Calculated properties

When EuSe2 (P4/nmm) is calculated with DFT (r2SCAN), the formation energy is -1.58 eV per atom.